Calculated properties

* SrMgSe2 (space group R-3m): HISS calculated band gap 3.58 eV
* LaYGa2 (space group P4/mmm), (110) surface, 20.5 Å film: optB88-vdW calculated band gap 0.00 eV